[r2SCAN+D3(BJ)-ATM] Hf4GeC2S (space group P-6m2): density of states within about 0.4 eV of the Fermi level = 0.286 states/eV per atom
[mBEEF] IrRuZrSc (space group F-43m), tungsten substitutional on scandium, on 1 of 8 sublattice sites: density of states within about 0.4 eV of the Fermi level = 0.623 states/eV per atom
[HSE06 hybrid DFT] AlRh4Ca2Si3 (space group P-4m2), neutral missing aluminum atom, simulation box of 40 atoms: density of states within about 0.4 eV of the Fermi level = 0.324 states/eV per atom
[GGA-PBEsol] BiY4Te2S (space group Imma): density of states within about 0.4 eV of the Fermi level = 0.462 states/eV per atom
[HSE06 hybrid DFT] MgNi2P2 (space group I4/mmm), Mn substituting for Ni, 1 in 10: density of states within about 0.4 eV of the Fermi level = 0.306 states/eV per atom
[r2SCAN meta-GGA] Al6Au3Co (space group P3m1), copper substitutional on gold (next to 7 Al), on 1 of 12 sublattice sites: density of states within about 0.4 eV of the Fermi level = 0.215 states/eV per atom
[r2SCAN+rVV10] MnSc3Mg2S8 (space group R-3m): density of states within about 0.4 eV of the Fermi level = 0.145 states/eV per atom, spin polarisation near the Fermi level = 99.76 %, largest spin moment on one atom = 3.938 μB
[r2SCAN meta-GGA] Ni7HfAs2 (space group I4/mmm), neutral missing nickel atom (4-fold site), simulation box of 50 atoms: density of states within about 0.4 eV of the Fermi level = 0.427 states/eV per atom